{"formula": "RbAtBr2", "sg": "R-3m, rhombohedral", "xc": "r2SCAN+rVV10 shifted to the HSE06 gap", "Abbe number": 14}
{"formula": "C16H12ClN3S", "sg": "P-1, triclinic", "xc": "r2SCAN+rVV10 shifted to the HSE06 gap", "Abbe number": 5.4}
{"formula": "VC10N2H8F3", "sg": "I222, orthorhombic", "xc": "r2SCAN+rVV10 shifted to the HSE06 gap", "Abbe number": 11}
{"formula": "C11H14N2O4", "sg": "P-1, triclinic", "xc": "r2SCAN+rVV10 shifted to the HSE06 gap", "Abbe number": 6.6}
{"formula": "C10H10BrO5P", "sg": "P-1, triclinic", "xc": "r2SCAN+rVV10 shifted to the HSE06 gap", "Abbe number": 11}
{"formula": "NaN3", "sg": "R-3m", "xc": "r2SCAN shifted to the HSE06 gap", "Abbe number": 31}
{"formula": "C13H10N4O", "sg": "P-1, triclinic", "xc": "r2SCAN+rVV10 shifted to the HSE06 gap", "Abbe number": 7.1}
{"formula": "C18H20N4O4", "sg": "P1, triclinic", "xc": "r2SCAN+rVV10 shifted to the HSE06 gap", "Abbe number": 6.8}